| Formula | Symmetry | System | Theory | Result |
|---|---|---|---|---|
| Mg2Pd5Ag3Au2 | Cm | - | DFT (PBEsol) | V/N 15.7 Å3/atom |
| LuBiO4 (010) surface | C2/c | d_slab = 10.9 Å | hybrid DFT (HSE06) | calculated smallest direct gap 2.561 eV |